First-principles data

1. OH-terminated α-cristobalite SiO₂(101), 4.9 single SiOH/nm², reaction Hf-O-H* + HfCl4 → Hf-O-HfCl3* + HCl (next cycle's ligand exchange; following O-H* + HfCl4 → O-HfCl3* + HCl and then O-HfCl3* + H2O → O-HfCl2(OH)* + HCl and then O-HfCl2(OH)* + H2O → O-HfCl(OH)2* + HCl and then O-HfCl(OH)2* + H2O → O-Hf(OH)3* + HCl; the grafted Hf is bonded to one O and one OH of the surface), 1.63 nm² surface cell: RPBE//r²SCAN+rVV10 (remark: r2SCAN+rVV10 missed its lab check on barriers; a lower path may exist) activation barrier (from the adsorbed state) 1.16 eV, transition-state energy (relative to the separated reactants) 0.43 eV, reverse barrier (from the adsorbed products) 0.08 eV, overall barrier (largest rise from any state to a later one, desorption included) 1.16 eV